First-principles data

regular Si-Si bond with added S near the interface of SiO2 on Si(001), 0.2 Å from interface 2 on the amorphous SiO2 side by r²SCAN (remark: one site in one model; shallow levels aren't counted; includes a wider rearrangement of the stack) => stable charge across the gap of Si 0.00 e
a regular Hf atom (as a self-trapping site) near the interface of HfO2/nitrided SiO2 on Si(001), 0.5 Å into the amorphous SiO2 from interface 3, the second interface of SiO2 with HfO2, at a site bonded to 2 N + 3 O by HSE06 (remark: one site in one model; shallow levels aren't counted) => stable charge across the gap of Si 0.00 e